Crystal; Space group; Theory; Remark; Mixing enthalpy with respect to Pmm2 Li2H4O2BrI and Pmm2 Na2H4O2BrI [meV/atom]
NaLiH4O2BrI; Pm; PBEsol; doubtful: the cell and its end members may not have kept one structure; -0.795